First-principles data

Q: What does collision theory for hard spheres 5 Å across give for the gas-phase abstraction Pt(CH3)3Cp + F → Pt(CH2)(CH3)2Cp + HF (remark: not checked against measurements; no saddle was found, and the real rate may be far lower)?
A: The upper bound on log10 k_HPL at 100 °C (k in cm³/molecule/s) is -9.3, the upper bound on log10 k_HPL at 200 °C (k in cm³/molecule/s) is -9.2, the upper bound on log10 k_HPL at 300 °C (k in cm³/molecule/s) is -9.2 and the upper bound on log10 k_HPL at 400 °C (k in cm³/molecule/s) is -9.2.

Q: What does HSE give for a complex of a Ti-for-Mg substitution and a N-for-O substitution in MgO in #225 (charge -1, spin 1, about C2 symmetry, nucleus: Mg with 1 N at 2.07 Å and 5 O at 2.13 to 2.15 Å, 2.93 Å from the atom with the most spin, mean of 2 alike) (remark: the isotropic part lacks core polarization)?
A: The ²⁵Mg Fermi contact term a_iso is -0.43 MHz and the axial component b of the ²⁵Mg hyperfine tensor (A∥ = A_iso + 2b) is -0.15 MHz.

Task: estimate the r²SCAN result for a Zn atom (bonded to 4 O; 3.67 Å from the defect) at an O vacancy holding one H (charge +1; as H on metal; the missing O was bonded to 4 Zn; nearest metals Zn at 1.9 Å, Zn at 2.0 Å, Zn at 2.1 Å, Zn at 2.7 Å and Zn at 3.4 Å) in amorphous In-Zn-O with In:Zn = 1:3 (remark: such values missed their lab check; a learned potential made the glass).
Answer: ⁶⁷Zn quadrupole coupling C_Q (eQV_zz/h) -13.3 MHz and quadrupolar asymmetry 0.52

Q: What does ωB97M-V//ωB97X-D3(BJ) give for the gas-phase abstraction Sc(acac)3 + OH → Sc(CH3C(O)CHC(CH2)O)(acac)2 + H2O (acac: acetylacetonate) (remark: this method missed its lab check on activation energies)?
A: The activation enthalpy at 298 K relative to the separated reactants on the doublet surface is -14.6 kJ mol⁻¹.